DFT results

Compound & System & Method & Remark & Result \\
\hline
Al(Me-amd)(CH3)* → Al(Me-amd)* + CH3* on the Al/Ni-terminated NiAl(110) surface & Me-amd: N,N'-dimethylacetamidinate & harmonic transition-state theory on rev-vdW-DF2 & this method missed its lab check on barriers & log10 of the rate constant of the forward reaction in s⁻¹ at 200 °C 4.1; log10 of the rate constant of the forward reaction in s⁻¹ at 300 °C 5.6; log10 of the rate constant of the forward reaction in s⁻¹ at 400 °C 6.7; log10 of the reverse reaction rate per site in s⁻¹ at unit coverages and 300 °C 10.1 \\
CH3* → CH2* + H* on Co/Si-terminated CoSi(100) & - & rev-vdW-DF2 & this method missed its lab check & E_a from the adsorbed reactant 0.50 eV \\
the 180° domain wall on (11-20) in wurtzite ZnO & the armchair inversion boundary, at +2% biaxial strain across the polar axis & r2SCAN+rVV10 & not checked against measurements & domain wall energy 180.9 mJ/m²; domain-wall motion barrier per unit wall area 98.1 mJ/m²; electric field at which the barrier to whole-wall motion vanishes at 0 K 13 MV/cm; change in polarization across the domain wall 152.5 μC/cm² \\
gas-phase reaction Rh(C5Me5)(chd) + NH3 → Rh(NH2)(chd) + C5Me5H & chd: 1,3-cyclohexadiene & PBE0-D3(BJ) & not checked against measurements; the saddle lies below the separated products; the barrier from the reactants' complex may be much higher & enthalpy of activation, ΔH‡, at T = 298 K for a single step, with separated reactants as the zero of enthalpy 176.9 kJ/mol; ΔS^‡ of the elementary step at 298 K and 1 bar, vs. separated reactants -160 J/(mol K) \\